| Compound | Space group | System | Functional | Remark | Result |
|---|---|---|---|---|---|
| Si(100)-(2×1) with the dangling bond of every dimer atom saturated by one H | - | F atom (in F2Si; bonded to Si; one of 2 alike) of reacted SiF2 (inserted into a surface Si-Si bond), coverage 0.85 per nm² | PBEsol ΔSCF on r2SCAN+rVV10 geometries | not checked against measurements; other products may be lower | ΔEB(F 1s) relative to Si-bonded F in SiF₂ gas -2.52 eV |
| HfO₂/SiO₂ on Si₀.₇₅Ge₀.₂₅(001) pseudomorphically strained to Si | - | mean line of the regular O atoms inside the amorphous SiO2 on the channel's lower face in a stack | r2SCAN ΔSCF on HSE06 geometries | one small model of the interface; the alloy is an ordered stand-in; includes this model's interface dipole | O 1s XPS binding energy from the valence-band edge of Si₀.₇₅Ge₀.₂₅, calibrated with one measured peak 532.57 eV |
| bare W(110) surface | - | MoCl5 adsorbed on a full inhibitor layer of butanoic acid (bound by nPrCOOH → C4H7O* + O* + ½ H2; 4.0 per nm²), 1.48 nm² cell | transition-state theory on optB88-vdW//r2SCAN+rVV10 | not checked against measurements; with estimated vibrations | activation energy of non-dissociative desorption at 400 °C (Arrhenius) 1.29 eV; log10 of the molecular desorption rate constant in s⁻¹ at 250 °C 6.3; log10 of the molecular desorption rate constant in s⁻¹ at 400 °C 9.1; log10 of the molecular desorption rate constant in s⁻¹ at 550 °C 10.8 |
| gaseous SiCl3(NiPr2) | - | name: trichloro(diisopropylamino)silane | ωB97M-V//ωB97X-D3(BJ) | not checked against measurements | IE_v 8.71 eV; adiabatic ionisation potential (AIP) 8.23 eV; adiabatic electron affinity (AEA) 0.12 eV; VDE of the anion 2.28 eV |
| wurtzite BeO | P6₃mc, #186 | Co at an interstitial site, with the pure elements as reservoirs | rev-vdW-DF2 with HSE06 band edges | a lower state may be missing; not checked against measurements | formation energy (EF = Eg/2) 8.83 eV; preferred defect charge q with the electron chemical potential at mid-gap 1 e |
| an isolated pair of neutral F and Ti atoms | - | lowest electronic state found, head-on collision, by centre-of-mass energy | scalar-relativistic PBE0 | not checked against measurements | turning-point distance for a collision energy of 1 eV 1.295 angstrom; turning-point distance for a collision energy of 3 eV 1.253 angstrom; turning-point distance for a collision energy of 10 eV 1.148 angstrom; turning-point distance for a collision energy of 30 eV 0.981 angstrom; turning-point distance for a collision energy of 100 eV 0.754 angstrom; turning-point distance for a collision energy of 300 eV 0.569 angstrom |
| NH₃ on partially silylated alpha-cristobalite SiO₂(101) with 2.4 OSiMe3 and 2.4 OH per nm² | - | coverage 0.61 per nm², intact | RPBE-D3//r2SCAN+rVV10 | not checked against measurements; one of several forms of this termination | adsorption energy, negative when adsorption is favourable -0.67 eV |
| WHCl⁻ formation by gas-phase elimination of atomic H from WH₂Cl⁻ | - | - | ωB97M-V//ωB97X-D3(BJ) | not checked against measurements | dissociation energy at 0 K 3.14 eV |
| (21-30)-oriented 180° domain wall in Al₀.₉₅₄Sc₀.₀₄₆N with the wurtzite structure | - | an IDB* with a kink every 2½ cells, whose step moves those kinks, one random arrangement of 216 sites | HSE06 on r2SCAN+rVV10 geometries | not checked against measurements | domain wall energy 253 mJ/m² |
| formation of MoO(NH₂NH)(OH)I₂ from MoO₂I₂ and N₂H₄ via gas-phase addition | - | - | ωB97X-D3(BJ) | - | entropy of activation at 298 K with respect to the free reactants (singlet channel, 1 bar standard state) -181.6 J/(mol K); ZPE contribution to ΔH‡ relative to the separated reactants on the singlet surface -4.2 kJ/mol |
| CoSi₂ | Fm-3m, #225 | W replacing Co, rich limits set by the pure elements or spontaneous vacancies, ignoring other compounds | optB86b-vdW on r2SCAN geometries | not checked against measurements | W impurity formation energy in the Co-rich limit, referenced to bulk W 3.30 eV; W impurity formation energy in the Si-rich limit, referenced to bulk W 1.95 eV |
| pair of neutral K and La atoms in vacuum | - | lowest electronic state found, relative to the separate atoms | scalar-relativistic PBE0 | not checked against measurements | pair interaction energy at an interatomic distance of 0.6 Å 1019.7 eV; pair interaction energy at an interatomic distance of 0.7 Å 611.1 eV; pair interaction energy at an interatomic distance of 0.8 Å 392.3 eV; pair interaction energy at an interatomic distance of 0.9 Å 264.0 eV; pair interaction energy at an interatomic distance of 1 Å 181.3 eV; pair interaction energy at an interatomic distance of 1.1 Å 123.6 eV |
| the reaction CH3C(C)N* → CH3CC* + N* on Al/Ni-terminated NiAl(110) | - | - | rev-vdW-DF2 | not checked against measurements | reaction energy E_rxn, non-interacting separate adsorbates 0.04 eV |
| cubic AsB | - | Sn replacing As, charge -1, no free-carrier scattering, 1e20 defects/cm³, 300 K, relaxation-time approximation | r2SCAN + T-matrix and Boltzmann transport | this method missed its lab check on dopants that give free carriers | frequency below which phonons contribute 50% of κL 3.7 THz; phonon mean free path ℓ at which the normalised accumulated κ is 50% 210 nm |
| amorphous phase of In-Ga-Zn-O with 10:1:1 cation stoichiometry | - | 20 non-hydroxyl O atoms (those within 4 Å of the defect) at an O vacancy holding two H (charge +2; as one H on metal and a hydroxyl; the missing O was bonded to 3 In and 1 Zn; nearest metals In at 1.9 Å, In at 2.3 Å, Zn at 2.6 Å, In at 2.8 Å and In at 3.4 Å) | r2SCAN | not checked against measurements; a learned potential made the glass; without the cell's charged background, about 0.2 eV higher per unit of positive charge | average initial-state O 1s core-level binding energy shift relative to the same atoms in the defect-free structure 0.11 eV |
| the aqueous cleavage of the Si-Ge bond of Si(GeH3)2(OH)-GeH3 (a cluster model of SiGe) by HF | - | 3 further explicit waters, etchant at 1 mol/L, associative path | ωB97M-V/SMD//B3LYP-D4 | this method missed its lab check | E_elec(RC) rel. to isolated reactants -35.0 kJ/mol; electronic energy of the first transition structure (Si–F formation accompanied by 2 H transfers) measured from the reactants at infinite separation 1.4 kJ/mol; electronic energy of INT1 (adduct) relative to the isolated reactants -4.3 kJ/mol; ΔE(TS2, Si–Ge cleavage) relative to separated reactants 14.7 kJ/mol; electronic energy of the bond-cleaved second intermediate (new substituent at the center) measured from the reactants at infinite separation 9.5 kJ/mol; E_rel of TS3 (2 H transfers, electronic energy, zero at isolated reactants) 23.3 kJ/mol |
| pseudomorphic Rh overlayer on Cu(100) | - | - | RPBE | the same calculation in r2SCAN+rVV10 missed its lab check on wetting; a stack has a lower form in a 2×2 cell | ΔE per atom for adding monolayer 1 from unstrained bulk metal (< 0 for wetting) 0.46 eV; per-atom energy of added monolayer 2 with the unstrained bulk metal as zero 0.14 eV; first-monolayer wetting energy per unit area relative to the bulk metal (negative = wetting) 1.08 J m⁻²; Eb per atom at 1 ML vs. free atoms (positive = bound) 4.53 eV; E_buried − E_overlayer per film atom, for the first monolayer under the top substrate layer -0.19 eV |
| bare (-111) surface of monoclinic HfO₂ | - | C atom (bonded to 3 H and C; one of 2 alike) of intact adsorbed acetylacetone (enol), coverage 0.76 per nm² | HSE06 ΔSCF on r2SCAN+rVV10 geometries | its lab check passed, but had no case like this; at best metastable, as a reacted form is lower | C 1s XPS peak position on a binding-energy scale zeroed at the adsorbate-free surface's vacuum level and calibrated with one measured line 290.04 eV |
| interstitial H near the interface of amorphous Al2O3 on amorphous InGaZnO4 | - | 1.7 Å into the amorphous InGaZnO4 from interface 1, bonded to 1 O at charge +1, bonded to 2 In at charge -1, Fermi level at the VBM of amorphous InGaZnO4, against H2 molecules | HISS | one site in one model; its depth differs with its charge; not checked against measurements | defect formation energy in charge state -1 3.62 eV |
| amorphous In-Ga-Zn oxide (In:Ga:Zn = 2:1:3) | - | In atom (neighbours O at 2.12, 2.12, 2.25, 2.27, 2.30 and 2.31 Å; nearest metal Zn at 3.10 Å; 5.13 Å from the defect) at an O vacancy (charge +1; the missing O was bonded to 1 In, 1 Ga and 1 Zn; nearest metals Ga at 2.0 Å, Zn at 2.2 Å, In at 2.3 Å, In at 2.9 Å and Zn at 3.2 Å) | r2SCAN | a learned potential made the glass; this form is never the stable one in HSE06 | integrated s spin density within the atom's PAW sphere 0.004 electrons; p-electron spin moment of the atom within its PAW sphere 0.001 electrons; d spin density integrated over the atom's PAW sphere 0.001 electrons |
| amorphous phase of In-Ga-Zn-O with 2:3:1 cation stoichiometry | - | O atom (neighbours Zn at 1.95 Å (which has 4 O), In at 2.09 Å (4 O), In at 2.14 Å (5 O), In at 2.24 Å (7 O); 3.15 Å from the defect) at an O vacancy (charge +1; the missing O was bonded to 2 In, 1 Ga and 1 Zn; nearest metals Zn at 1.6 Å, In at 1.9 Å, In at 2.4 Å, Ga at 2.6 Å and Ga at 3.7 Å) | r2SCAN | a learned potential made the glass; it may ionize in a larger cell; this form is never the stable one in HSE06 | integrated s spin density within the atom's PAW sphere 0.007 electrons; p-electron spin moment of the atom within its PAW sphere 0.050 electrons |
| amorphous Ga-Zn mixed oxide with a molar Ga-to-Zn ratio of 1:1 | - | Zn atom (bonded to 4 O; 3.29 Å from the defect) at an O vacancy (charge 0; the missing O was bonded to 2 Ga and 1 Zn; nearest metals Ga at 1.4 Å, Zn at 1.8 Å, Ga at 2.1 Å, Ga at 3.3 Å and Zn at 3.3 Å) | LAK on r2SCAN geometries | such values missed their lab check; a learned potential made the glass | ⁶⁷Zn quadrupolar coupling constant C_Q 31.7 MHz |
| anatase TiO₂ co-doped with 1 Ca and 2 Ta on Ti sites per 16 formula units | - | lowest arrangement found, stress-free, space group P1, the ideal anatase cell's axes a ≤ b, single domain at 0 K and fixed strain | LDA | the same calculation in r2SCAN+rVV10 missed its lab check; the cell is polar, so this may be a frozen ferroelectric's response | effective dielectric constant along the a axis over a ±1 MV/cm field range 68.2; dielectric polarisation induced along a by a 1 MV cm⁻¹ field in the lower-permittivity sense 5.16 μC/cm2; volumetric energy density on charging to 1 MV cm⁻¹ in the dielectrically stiffer sense along a 2.40 J/cm³; induced dipole moment per unit volume along a at 1 MV/cm (softer bias polarity) 6.75 μC/cm2; stored energy density at 1 MV/cm along a (softer field polarity) 2.81 J/cm³ |
| wz-AlN:Mg,Zr with 16.7% Mg and 16.7% Zr as percentages of all cation sites | - | (0001) film at +1% biaxial strain, one quasi-random Al32Mg8Zr8N48 cell, single domain | PBEsol | not checked against measurements | C11 279 GPa; C12 130 GPa; C13 119 GPa; C33 183 GPa; C44 96 GPa |